* ZrTiMoO6 (space group Pc, #7): r²SCAN+U VB effective density of states at 300 K 5.3e+19 cm^-3, energy separation to the next valence band of the same spin 0.23 eV, energy offset to the valence-band maximum of the other spin channel 1.16 eV
* Eu2Si2O7 (space group Pnma): r2SCAN VB effective density of states at 300 K 1.2e+20 cm^-3, energy separation to the next valence band of the same spin 0.00 eV, energy offset to the valence-band maximum of the other spin channel 0.60 eV
* MgRu2O8 (space group P1): r²SCAN+rVV10 VB effective density of states at 300 K 9.2e+20 cm^-3, energy separation to the next valence band of the same spin 0.11 eV, energy offset to the valence-band maximum of the other spin channel 1.63 eV
* NaMn(SO4)2 (space group P-1, #2): r²SCAN+U VB effective density of states at 300 K 5.6e+19 cm^-3, energy separation to the next valence band of the same spin 0.58 eV, energy offset to the valence-band maximum of the other spin channel 0.59 eV
* FeReF6 (space group C2/m): r²SCAN+U VB effective density of states at 300 K 3.2e+20 cm^-3, energy separation to the next valence band of the same spin 0.30 eV, energy offset to the valence-band maximum of the other spin channel 2.21 eV
* BaPu(AsO4)2 (space group C2/m, #12): r2SCAN VB effective density of states at 300 K 2e+20 cm^-3, energy separation to the next valence band of the same spin 0.23 eV, energy offset to the valence-band maximum of the other spin channel 1.02 eV
* CeCr4S8 (space group R-3m, #166): r2SCAN VB effective density of states at 300 K 5.9e+20 cm^-3, energy separation to the next valence band of the same spin 0.00 eV, energy offset to the valence-band maximum of the other spin channel 0.25 eV
* NaSr3Gd(PO4)3F (space group P-3, #147): r2SCAN VB effective density of states at 300 K 1.4e+21 cm^-3, energy separation to the next valence band of the same spin 0.00 eV, energy offset to the valence-band maximum of the other spin channel 0.02 eV
* PuHCl3 (space group P-1): r²SCAN+rVV10 VB effective density of states at 300 K 6.8e+20 cm^-3, energy separation to the next valence band of the same spin 0.00 eV, energy offset to the valence-band maximum of the other spin channel 2.18 eV
* Tb3Fe5O12 (space group Ia-3d): r²SCAN+U VB effective density of states at 300 K 7e+19 cm^-3, energy separation to the next valence band of the same spin 0.00 eV, energy offset to the valence-band maximum of the other spin channel 0.12 eV
* huntite-type GdGa3(BO3)4: r2SCAN VB effective density of states at 300 K 5.3e+20 cm^-3, energy separation to the next valence band of the same spin 0.27 eV, energy offset to the valence-band maximum of the other spin channel 0.00 eV
* BaWF6 (space group C2/m, #12): r²SCAN+U VB effective density of states at 300 K 2.2e+21 cm^-3, energy separation to the next valence band of the same spin 0.00 eV
* CsMnInCl6 (space group P312, #149): r²SCAN+U+rVV10 VB effective density of states at 300 K 6.8e+20 cm^-3, energy separation to the next valence band of the same spin 0.00 eV, energy offset to the valence-band maximum of the other spin channel 1.08 eV
* MgZnV2O6 (space group Cm, #8): r²SCAN+U VB effective density of states at 300 K 3.4e+20 cm^-3, energy separation to the next valence band of the same spin 0.09 eV, energy offset to the valence-band maximum of the other spin channel 1.57 eV
* Na3Bi2MnSe6 (space group P-1, #2): r²SCAN+rVV10 VB effective density of states at 300 K 3.4e+19 cm^-3, energy separation to the next valence band of the same spin 0.11 eV, energy offset to the valence-band maximum of the other spin channel 0.07 eV
* TlGeVCl6 (space group P312, #149): r²SCAN+U+rVV10 VB effective density of states at 300 K 1.6e+20 cm^-3, energy separation to the next valence band of the same spin 0.51 eV, energy offset to the valence-band maximum of the other spin channel 0.41 eV